First-principles data

Crystal & Symmetry & System & Theory & Result & measured \\
\hline
CsCl-type TaW & - & - & r²SCAN & formation energy per atom -0.10 eV per atom & - \\
Ca₂VN₃ & No. 36 & - & r2SCAN+rVV10 & calculated VBM–CBM gap 1.34 eV & - \\
BaAgCoF₆ & No. 216 & - & r2SCAN+U & high-frequency relative permittivity 2.74; frequency of the softest optical mode at the Brillouin-zone center -42 1/cm; ω_max(Γ) with LO–TO splitting 627 1/cm & - \\
TaMoN2 & P-6m2 & - & r²SCAN & magnetic moment 0.00 Bohr magnetons per atom & - \\
Th₃Si₂ & No. 127 & - & r²SCAN & bandwidth of hyperbolic dispersion 0.00 eV; CIE 1976 a,b chroma 4; perceptual lightness L* 83; colour coordinate a* 0.00; CIELAB b* 4; plasma energy (minimum over polarisation directions) 2.73 eV & - \\
AgHgGaSe₃ & No. 5 & - & HSE & calculated E_g (direct) 1.41 eV & - \\
LuAsSe & No. 129 & - & rev-vdW-DF2 & D_calc 8.66 g cm⁻³; density of states at the Fermi energy 0.194 per eV per atom & - \\
SrThAs2 & R-3m & - & HSE & calculated E_g (direct) 1.16 eV; D_calc 6.62 g cm⁻³ & - \\
TlBiF4 & C2/m & - & HSE & calculated E_g (direct) 4.48 eV & - \\
K₃Nb₃O₆(BO₃)₂ & No. 157 & - & HSE & calculated E_g (direct) 3.96 eV & - \\
anti-Ruddlesden–Popper Ba₄As₂O & - & - & HSE & calculated E_g (direct) 1.24 eV & - \\
Na₅As₂H & No. 99 & - & GGA-PBEsol & D_calc 2.50 g cm⁻³ & - \\
KAlSiS₄ & No. 82 & - & DFT-LDA & magnetic moment 0.00 Bohr magnetons per atom & - \\
CdAsP & I212121 & - & r2SCAN, on the structure from HSE06, of the electrons alone, at long wavelengths & r2SCAN refractive index 3.311; r²SCAN-calculated refractive index anisotropy Δn 0.420 & - \\
NbWB₂ & No. 38 & - & PBEsol, Reuss's bound at 300 K & bulk modulus in the Reuss approximation at 300 K calculated with the PBEsol functional 308 GPa & - \\
ordered CuGaTe₁.₅S₀.₅ & No. 8 & - & r2SCAN+rVV10 & average volume per atom 24.7 Å³/atom & - \\
Zr3OsGa5 & P-62m & - & GGA-PBEsol & resistivity of a square wire of width 8 nm at 300 K 66.6 μΩ cm & - \\
Zr₃GeO₇ & No. 160 & - & r²SCAN & hydrostatic charge constant (d_h) 4.7 pC/N; lowest eigenvalue of the piezoelectric strain tensor d_3jk (field along polar axis 3) -2.7 pC/N; max. piezoelectric shear coefficient d_shear 17.6 pC/N; k²_max (thickness-shear mode) 9.3 % & - \\
Pd₅CdTe₂ & No. 139 & spin-paired calculation & r²SCAN & D_calc 9.08 g cm⁻³; cohesive energy 3.62 eV per atom; density of states at the Fermi energy 0.63 per eV per atom & - \\
ZrCl (zirconium(I) chloride) & No. 164 & - & r2SCAN+rVV10, for the best-conducting or the mean polarisation & lowest plasmon energy (best-conducting or mean polarization) 6.62 eV & - \\
K₃SbSe₄ (potassium tetraselenoantimonate) & No. 217 & - & r2SCAN+rVV10 & wavenumber of the softest optical phonon 58 1/cm; ω_max(Γ) with LO–TO splitting 253 1/cm; in-phase vibration frequency of K and its periodic replicas 118 1/cm & - \\
Li₂HgI₄ & No. 6 & - & r²SCAN & average volume per atom 37.4 Å³/atom & - \\
Co₂Be₃ & No. 166 & - & r²SCAN & calculated VBM–CBM gap 0.00 eV & - \\
tetragonal magnesium dihydride & - & - & r2SCAN+rVV10 & magnetic moment 0.00 Bohr magnetons per atom & - \\
Cs₂HgF₄ & No. 139 & - & r²SCAN & formation energy per atom -2.41 eV per atom & - \\
Mg2GeO4 & Fd-3m & - & HSE & calculated E_g (direct) 5.25 eV; D_calc 4.39 g cm⁻³; E_compound − E_competing phases -32 meV/atom & density 4.389 g/cm³ (spinel, single crystal, 298 K); Mg2GeO4 (spinel, Fd-3m): optical gap 5.1 eV (film, spectroscopic ellipsometry) \\
MgPd₂In₂ & No. 164 & - & r²SCAN & D_calc 8.03 g cm⁻³; E_compound − E_competing phases -23 meV/atom; cohesive energy 3.56 eV per atom; density of states at the Fermi energy 0.33 per eV per atom & - \\
SrVO₂N & No. 99 & - & HSE06, on the structure from r2SCAN & ion-clamped dielectric constant from the HSE06 hybrid functional 5.18 & - \\
PdAs₂ (palladium diarsenide) & No. 58 & - & PBEsol, fully quasi-harmonic & PBEsol orientation-averaged coefficient of linear thermal expansion α at 300 K in the full quasiharmonic approximation 9.3 ×10⁻⁶ K⁻¹ & - \\
NaTl₂ScI₆ & No. 225 & - & r²SCAN & formation energy per atom -1.09 eV per atom & - \\
Ti₂B₂C & No. 194 & - & r²SCAN & D_calc 4.67 g cm⁻³; cohesive energy 6.92 eV per atom; density of states at the Fermi energy 0.108 per eV per atom & - \\
PdAgH₂ & No. 166 & - & r²SCAN & formation energy per atom 0.02 eV per atom & - \\